{"formula": "Rh(111) with no preadsorbed species", "case": "band of the antisymmetric deformation of CH3 bonded to Si (mixed with the umbrella of CH3 bonded to N; 6 modes per cell) at the reacting site after the step SiMe3(NMe2) → SiMe3* + NMe2*, 1.0 nm² surface cell", "xc": "rev-vdW-DF2", "remark": "such values missed their lab check in r2SCAN+rVV10; the product may have lower forms", "intensity-weighted average harmonic wavenumber [cm^-1]": 1384}
{"formula": "monoclinic hafnium oxide", "sg": "P2₁/c, No. 14", "case": "vacancy–Si complex (VO–SiHf), at the O site with 3 Hf neighbors (average distance 2.08 Å), spin moment 0 μB in the 0 charge state and 1 μB in the -1 charge state", "xc": "HSE06 hybrid DFT", "(-/0) level relative to the valence band maximum [eV]": 4.57, "(-/0) level's depth below the conduction band minimum [eV]": 1.15}
{"formula": "gaseous GeMe3(Me-amd)", "case": "name: (N,N'-dimethylacetamidinato)trimethylgermane", "xc": "binary-encounter-Bethe (BEB) theory on G0W0 levels//ωB97X-D3(BJ)", "remark": "not checked against measurements", "electron-impact ionisation rate coefficient for Maxwellian electrons at kT = 2 eV [m³/s]": 9.8e-16, "electron-impact ionisation rate coefficient for Maxwellian electrons at kT = 3 eV [m³/s]": 6.9e-15, "electron-impact ionisation rate coefficient for Maxwellian electrons at kT = 5 eV [m³/s]": 4.2e-14, "electron-impact ionisation rate coefficient for Maxwellian electrons at kT = 10 eV [m³/s]": 2.1e-13}
{"formula": "C", "sg": "Fd-3m", "case": "Mg on C's site next to Sn on C's site, charge +1, spin 1/2, about Cs symmetry, nucleus: C with 4 C at 1.52 to 1.55 Å, 4.76 Å from the atom with the most spin, mean of 2 alike", "xc": "r²SCAN on HSE06 geometries", "remark": "in a test radical the isotropic part was over 25% off the all-electron value", "carbon-13 contact hyperfine coupling [MHz]": 6.83, "dipolar part of the ¹³C hyperfine interaction, (A∥ − A_iso)/2 [MHz]": 1.91}
{"formula": "(0001) surface of β-Si₃N₄ with 6.0 NH₂ nm⁻² and 6.0 NH nm⁻²", "case": "etch step (*N)2(*NH)Si(NH2) + HCl(g) → (*N)2(*NH)SiCl + NH3(g) (HCl replacing NH2), 1.50 nm² supercell", "xc": "RPBE//r²SCAN+rVV10", "remark": "not checked against measurements; a proton is already shared or passed in the adsorbed state", "ΔE_ads before reaction (negative if bound) [eV]": -0.48}
{"formula": "reaction of H₂O₂ with Si(OH)₃(Ge(SiH₃)₃) in water to give H₂O and Si(OH)₃(OGe(SiH₃)₃)", "case": "non-ionized species at 1 mol·L⁻¹ in pure water, solvent not modeled explicitly", "xc": "LC-ωPBE-D3(BJ)/SMD//B3LYP-D4", "remark": "checked against only a few measurements", "reaction free energy at 25 °C [kJ mol⁻¹]": -431.9}
{"formula": "Cu(hfac) adsorbed on Al/Cu-terminated θ-CuAl2(101)", "case": "hfac: hexafluoroacetylacetonate", "xc": "rev-vdW-DF2", "remark": "this method missed its lab check", "energy of formation from Cu(s), H₂O(g), CH₄(g), HF(g) and H₂(g) [eV]": 7.63}
{"formula": "non-crystalline Ga-Zn oxide of metal composition Ga:Zn = 2:1", "case": "O atom (bonded to 2 Ga and 1 Zn; 3.84 Å from the defect) at an O vacancy with one H 4.1 Å away (charge -1; as H on metal; the missing O was bonded to 2 Ga and 1 Zn; the metals nearest to the vacant site are Zn at 1.3 Å, Ga at 1.4 Å, Ga at 2.5 Å, Ga at 3.3 Å and Ga at 3.7 Å)", "xc": "r2SCAN meta-GGA", "remark": "not checked against measurements; a learned potential made the glass; metals trap two of the electrons; includes a lasting rearrangement of the glass; without the cell's charged background, about 0.2 eV higher per unit of positive charge; with the core hole its sign may differ", "initial-state O 1s core-level binding energy shift relative to the O average in the defect-free film [eV]": 0.23, "initial-state O 1s core-level binding energy shift relative to the same atom in the defect-free structure [eV]": 0.10}
{"formula": "the gas-phase ligand exchange BHCl2 + SiH4 → BH2Cl + SiH3Cl", "xc": "PBE0-D3(BJ)//ωB97X-D3(BJ)", "remark": "not checked against measurements", "enthalpy change from reactants to products at 298 K [kJ mol⁻¹]": 6.2}
{"formula": "unsupported 8-cation-layer Hf₀.₅Zr₀.₅O₂ (100) slab cleaved from the tetragonal P42/nmc phase", "case": "Miller indices referred to a 3.6 × 3.6 × 5.2 Å cell, alternating Hf and Zr planes, 1 NH₃ adsorbed per 37 Å² cell on each surface", "xc": "LDA on r²SCAN+rVV10 geometries", "remark": "not checked against measurements; it may have no barrier to the lower form; only metastable", "γ_surf (mean of both faces, relative to the crystal and free NH3 at 0 K) [J/m2]": 1.0, "relative energy ΔE taking the bulk m-phase (P21/c) and isolated NH₃ at 0 K as zero [meV per cation]": 363.5}
{"formula": "tetragonal SrTiO3", "sg": "I4/mcm", "case": "Tc on Ti's site, charge +3", "xc": "r2SCAN meta-GGA", "q_Bader(O) averaged over 6 atoms 1.9 Å from the defect center [e]": -1.12, "q_Bader(Sr) averaged over 2 atoms 3.4 Å from the defect center [e]": 1.64, "q_Bader(Sr) averaged over 6 atoms 3.5 Å from the defect center [e]": 1.64, "Bader charge on a single Ti atom at 4.0 Å from the defect centre [e]": 2.29, "q_Bader(O) averaged over 2 atoms 4.3 Å from the defect center [e]": -1.28, "Bader charge on a single Ti atom at 5.5 Å from the defect centre [e]": 2.31}
{"formula": "an extra Cl atom in amorphous Ta50C25N25", "case": "in one cell, at the highest saddle of the easiest endless path, with nearby atoms Ta 2.29, Ta 2.32, C 2.40, Ta 2.41, C 2.54, C 2.59, N 2.59, C 2.62 Å away, without zero-point energy", "xc": "PBEsol on rescaled r²SCAN geometries", "remark": "not checked against measurements; for H in metallic glasses such barriers are mostly above the measured ones; a learned potential made the glass", "activation energy for permeation per atom relative to Cl₂ gas [eV]": 4.42}
{"formula": "Cl–Si(100)(2×1) with one Si–Cl bond per dimer atom", "case": "I atom (in I3Ti; bonded to Ti; one of 3 alike) of reacted TiI4 (split into ClI3Ti (with Cl from the slab, with no bond to the surface) and I (on Si)), θ = 0.85 nm⁻²", "xc": "HSE06 ΔSCF on r²SCAN+rVV10 geometries", "remark": "not checked against measurements; other products may be lower; less sure, as electrons probably drifted into a level that the hole pulls down", "core-level I 3d5/2 binding-energy shift (relative to I bonded to Ti in gaseous titanium tetraiodide) [eV]": -0.70}
{"formula": "amorphous indium gallium zinc oxide with an atomic ratio of In:Ga:Zn = 3:2:1", "case": "hydroxyl's O at an O vacancy holding two H (charge +2)", "xc": "r²SCAN ΔSCF", "remark": "a learned potential made the glass; without the cell's charged background, about 0.2 eV higher per unit of positive charge", "O 1s BE shift vs. the defect-free film's O mean (average of 8 sites) [eV]": 1.66, "minimum ΔE_B(O 1s) over 8 sites, referenced to the mean for O in the defect-free film [eV]": 1.00, "O 1s binding energy minus its mean over O atoms in the defect-free film, highest of 8 sites [eV]": 1.99, "ΔE_B(O 1s) averaged over the 3 sites with a first coordination shell of 2 In and 1 Ga, measured from the mean O value in the film without defects [eV]": 1.60, "ΔE_B(O 1s) averaged over the 4 sites with a first coordination shell of 1 In and 1 Ga, measured from the mean O value in the film without defects [eV]": 1.86}
{"formula": "P21/c-phase HfO₂ doped with strontium (3.12% of cations), with oxygen vacancies on 1.56% of oxygen sites for charge compensation and on another 1.56% without compensation", "case": "stress-free, Hf₃₁SrO₆₂ SQS supercell, one configuration", "xc": "DFT-LDA", "remark": "not checked against measurements", "mean static dielectric constant at fixed strain": 17.7, "average high-frequency dielectric constant ε_∞": 5.17, "ε_min^S (static, smallest principal value)": 14.4, "intermediate principal value of the clamped static dielectric tensor": 18.5, "maximum principal static dielectric constant, strain-clamped": 20.1}
{"formula": "an O vacancy near the interface of amorphous Al2O3 on ZnO(11-20)", "case": "3.5 Å into the amorphous Al2O3 from interface 2, at a site bonded to 3 Al", "xc": "HISS", "remark": "one site in one model; a nearby site is lower; a lower state of another sort isn't counted; not converged with the cell's size; a lower structure may be missing; the same calculation in HSE06 missed its lab check", "U_eff (q = +1) [eV]": 0.39}
{"formula": "rock salt AlN with Ga on 16.7% of the cation sites and Lu on 16.7% of the cation sites", "case": "stress-free, one quasi-random Al32Ga8Lu8N48 cell", "xc": "DFT (PBEsol)", "remark": "not checked against measurements", "a-axis length [Å]": 4.220}
{"formula": "Zn4SeS3", "sg": "P-43m", "case": "interstitial Mg, an ordered alloy", "xc": "DD-RSH-CAM", "remark": "a lower state may be missing; the guest may have taken a host atom's site; a further charge may be stable; this method missed its lab check", "q_min (lowest stable charge state) [e]": 0.00}
{"formula": "non-crystalline In-Zn oxide of metal composition In:Zn = 1:1", "case": "O atom (bonded to 3 In and 1 Zn; 3.59 Å from the defect) at an O vacancy (charge 0; the missing O was bonded to 3 In and 1 Zn; nearest metals Zn at 1.6 Å, In at 2.0 Å, In at 2.0 Å, In at 2.9 Å and In at 3.1 Å)", "xc": "HSE06 on r²SCAN geometries", "remark": "such values missed their lab check; a learned potential made the glass", "nuclear quadrupole coupling constant C_Q of ¹⁷O [MHz]": 3.86}
{"formula": "elementary step CH₂C(C)CH₂* → CH₂C(C)CH* + H* at the Al/Ru-terminated (110) surface of RuAl", "xc": "RPBE//rev-vdW-DF2", "reaction barrier measured from the adsorbed reactant [eV]": 0.75}
{"formula": "gaseous WO2(OEt)2", "case": "name: diethoxodioxotungsten", "xc": "binary-encounter-Bethe (BEB) theory on G0W0 levels//ωB97X-D3(BJ)", "remark": "not checked against measurements", "σ_ion (total, electron impact, 100 eV) [Å²]": 22.2, "σ_ion (total, electron impact, 200 eV) [Å²]": 18.4, "σ_ion (total, electron impact, 500 eV) [Å²]": 11.2, "σ_ion (total, electron impact, 1000 eV) [Å²]": 6.86}
{"formula": "baddeleyite (zirconia)", "case": "Sr substitutional on Zr (SrZr), defect charge -1, electron spin 1/2, point symmetry ~C1", "xc": "r²SCAN on HSE06 geometries", "remark": "this charge is never the stable one", "total net spin on oxygen atoms [electrons]": 1.01, "total net spin on strontium atoms [electrons]": 0.02, "total net spin on zirconium atoms [electrons]": -0.03}
{"formula": "non-crystalline In-Ga oxide of metal composition In:Ga = 2:1", "case": "In atom (with a share of the trapped electrons; neighbours O at 2.10, 2.21, 2.24, 2.29 and 2.37 Å; nearest metal Ga at 3.10 Å; 2.06 Å from the defect) at an O vacancy (charge 0; the missing O was bonded to 2 In and 1 Ga; nearest metals In at 1.9 Å, In at 2.1 Å, Ga at 2.2 Å, In at 3.6 Å and In at 3.6 Å)", "xc": "LAK on r²SCAN geometries", "remark": "such values missed their lab check, which had only other elements; a learned potential made the glass; it may ionize in a larger cell; the sign means little, as η is near 1", "¹¹⁵In NQCC (C_Q) [MHz]": -121, "asymmetry parameter η of the electric field gradient tensor": 0.92}
{"formula": "isolated Al adatom on Cu(111) under 3% biaxial compressive strain", "xc": "r²SCAN+rVV10", "remark": "not checked against measurements", "hopping diffusion barrier E_hop along the lowest-barrier direction [eV]": 0.042}
{"formula": "zincblende cadmium sulfide", "sg": "F4̄3m, No. 216", "case": "Ir substitutional on Cd (IrCd)", "xc": "HSE06 hybrid DFT", "zero-phonon energy for electron capture at a centre of charge +1 [eV]": 1.12, "Franck–Condon shift for electron capture at charge +1 [eV]": 0.45, "mean phonon energy ħω for electron capture at q = +1 [meV]": 34, "Huang–Rhys factor (lower bound) for electron capture in the +1 charge state": 13.1, "classical activation energy for non-radiative electron capture by a centre of charge +1 [eV]": 0.25, "luminescence peak if a centre of charge +1 captures an electron radiatively [eV]": 0.67}
{"formula": "Si₂H₆* → SiH₃SiH₂* + H* on a RuSi(110) slab (CsCl type, Ru/Si-terminated) with a preadsorbed Cl coverage of 7.2 nm⁻²", "case": "supercell area of 0.97 nm²", "xc": "r²SCAN+rVV10//rev-vdW-DF2", "remark": "not checked against measurements; the surface itself rearranges; the layer rearranges into a higher form than its reference, and a lower one may exist; an adsorbate has partly split", "surface reaction energy ΔE, each adsorbate in its own cell [eV]": 0.35}
{"formula": "F-43m ZnTe host with iodine incorporated at 3.12% of the tellurium lattice positions (5.6×10²⁰ cm⁻³)", "case": "neutral dopants in a periodic supercell, lattice constants fixed at the undoped r2SCAN+rVV10 values, without SOC", "xc": "r2SCAN meta-GGA", "remark": "the same calculation in HSE06 missed its lab check", "calculated host band gap change from the same number of free electrons alone (jellium countercharge, no dopant atoms) [eV]": -0.008}
{"formula": "reaction Ru(Me-amd)2(CO)2* + H* → Ru(Me-amd)(CO)2* + HMe-amd* on Ru(0001) precovered with 5.0 H per nm²", "case": "1.59 nm² cell, HMe-amd: N,N'-dimethylacetamidine, Me-amd: N,N'-dimethylacetamidinate", "xc": "harmonic transition-state theory on RPBE//rev-vdW-DF2", "remark": "the barrier may be far too high, as the path may not begin at the reactant's lowest pose; the saddle has no imaginary mode on a rigid slab; the search may have missed a lower arrangement of the layer; the barrier may be too low, as DFT didn't follow the whole path; DFT didn't follow the whole path; may be too fast, as any rise to the separated fragments isn't counted", "common logarithm of the rate constant of the forward reaction in s⁻¹ per site, at 200 °C and unit coverages": 4.7, "common logarithm of the rate constant of the forward reaction in s⁻¹ per site, at 300 °C and unit coverages": 6.5, "common logarithm of the rate constant of the forward reaction in s⁻¹ per site, at 400 °C and unit coverages": 7.7}
{"formula": "aqueous cleavage of the Ge-O bond of Ge(GeH3)3-OGeH3 (a cluster model of germanium's native oxide) by HF with H3O⁺", "case": "associative mechanism, 3 additional explicit waters, preformed etchant complex at 1 mol/L", "xc": "r²SCAN-D4/SMD//B3LYP-D4", "remark": "this method missed its lab check", "ΔG‡ at 25 °C (maximum rise in G from the reactants or any prior minimum) [kJ mol⁻¹]": 20.7, "log10 of the Eyring rate constant per bond (s⁻¹) at 25 °C and 1 M preassociated etchant": 9.2}
{"formula": "HfN (hafnium nitride)", "sg": "Fm3̄m, No. 225", "case": "vacancy-mediated migration of Cd, N-site species + V_N pair, chemical-potential range cut off by elemental precipitation or spontaneous vacancies, stability against other compounds not imposed", "xc": "RPBE on r²SCAN geometries", "remark": "the same calculation in r2SCAN missed its lab check; diffusion in real samples may be far faster", "activation energy of diffusion with equilibrium vacancies, Hf-rich [eV]": 2.65, "activation energy of diffusion with equilibrium vacancies, N-rich [eV]": 3.42}
{"formula": "wurtzite GaN", "sg": "P63mc", "case": "As on N's site next to F on N's site, net spin 0 μB at charge +2 and 1 μB at charge +1, in a metastable form at charge +2", "xc": "HISS", "remark": "one charge is never the lowest (negative U); from an extrapolated curve; such values missed their lab check", "Franck–Condon relaxation energy in charge state +1 after a vertical transition from charge state +2 [eV]": 1.50}
{"formula": "α-cristobalite SiO2(101) with 4.9 single silanols per nm²", "case": "band of the antisymmetric C-H stretch of CH3 bonded to N (the lower in wavenumber of 2 such; 7 modes per cell) at the reacting site after the step Mg-O-H* + Hf(NMe2)4 → Mg-O-Hf(NMe2)3* + HNMe2 (earlier: MgCp2 binds at O-H and loses Cp as CpH, then H2O replaces the grafted group's Cp with OH, releasing CpH), 1.6 nm² cell", "xc": "DFT (PBEsol)", "remark": "not checked against measurements; the product may have lower forms", "out-of-plane IR intensity per cell [km/mol]": 58}